Simulation summary

Task: estimate the PBE result for the (1 0 0) surface plane of tungsten iridium oxide (WIrO4) (space group Cmmm) (d_slab = 13.1 Å).
Answer: average DOS within approximately ±0.2 eV of the Fermi level 0.478 states/eV per atom

Q: What does PET-OMat-S (machine-learned potential) give for strontium hafnium ruthenium germanide (SrHfRu2Ge2) (space group Pmn21)?
A: The bulk elastic modulus is 69 GPa.

Task: estimate the PBE+D3(BJ) result for B substituting for Si in SiS2 (space group P21/c) (1 in 12).
Answer: lattice constant a 6.151 Å, unit-cell edge length b 7.625 Å, length of lattice vector c 5.794 Å, doped-site bond distance d_avg, averaged over the 4 nearest neighbours 1.934 Å and change in cell volume per atom -1.916 %

Q: What does HSE06@PBE give for a (0 1 0)-oriented Ge2N2O surface (space group Cmc21) (d_slab = 8.8 Å)?
A: The computed minimum direct energy gap is 2.789 eV.

Task: estimate the PBEsol result for the (1 1 0) surface plane of Co3Ni intermetallic (space group P4/mmm) (d_slab = 3.4 Å).
Answer: vacuum work function 4.82 eV

Q: What does RPBE give for a two-dimensional structure of zirconium titanium selenide (ZrTi2Se6)?
A: The vacuum work function is 5.23 eV.

Task: estimate the PBE result for a (101) film of CaFe2P2 (about 7 Å thick, with Sb for the outermost P).
Answer: average DOS within approximately ±0.2 eV of the Fermi level 0.768 states/eV per atom, spin polarization P close to the Fermi level -28.85 % and largest on-site spin moment 2.070 μ_B

Task: estimate the PBEsol result for CoCu3 intermetallic (space group C2/c).
Answer: formation enthalpy 0.11 eV atom⁻¹

Task: estimate the HSE06@PBE result for the (101) surface of tetragonal TlInSe2 (space group I4/mcm) (5.2 Å film).
Answer: electron affinity (EA) 3.03 eV

Task: estimate the PBE0 result for aluminum gallium antimonide (AlGa3Sb4) (space group P-43m) (remark: doubtful: it includes the strain energy of another functional's geometry).
Answer: ΔE_mix vs. F-43m GaSb and F-43m AlSb 1.626 meV per atom

Task: estimate the PBEsol result for PtNiCuAl2 intermetallic (space group P3m1).
Answer: cell volume per atom 14.3 Å³/atom

Q: What does HSE06@PBE give for Li4NCl (space group R-3m)?
A: The computed minimum direct energy gap is 3.105 eV.